| Compound | Space group | Case | Functional | Calculated VBM–CBM gap [eV] | lab value |
|---|---|---|---|---|---|
| AlAgZr | - | film, in (001) orientation,, approximately 11 Å thick, indexed in the unit cell of the ordered structure | PBEsol | 0.0 | - |
| Sn4Cu2Ni | No. 12 | (001)-oriented surface, d_slab = 15.4 Å | HSE06 | 0.0 | - |
| Au6Pd2Hf | - | film, in (100) orientation,, approximately 12 Å thick, indexed in the unit cell of the ordered structure | HSEsol | 0.0 | - |
| YLa2Sb3O8I2 | No. 107 | - | HSE06 | 2.0 | - |
| Ca2W2N5 | C2/m | (001) surface, 5.7 Å film | HSE06 | 0.0 | - |
| MgSr2P2 | No. 36 | - | QSGW | 2.6 | - |
| La4Sr2BaO9 | No. 146 | - | HSE06 | 4.6 | - |
| Bi4Rh | No. 125 | (110)-oriented surface, d_slab = 13.3 Å | HSE12s | 0.0 | bulk Bi4Rh (hexagonal): band gap 0 eV (a metal, no gap) |
| ZnCuAs | No. 164 | (0001)-oriented surface, d_slab = 14.4 Å | PBEsol | 0.0 | - |
| PdNb | No. 12 | (100)-oriented surface, d_slab = 18.1 Å | HSE06 | 0.0 | - |
| Hf2Ni3CuAl2 | P3m1 | (11-20) surface, 8.2 Å film | PBEsol | 0.0 | - |
| Cd2Ta2O7 | C2/m | - | HSE06 | 4.6 | Cd2Ta2O7 (Fd-3m): band gap 3.35 eV |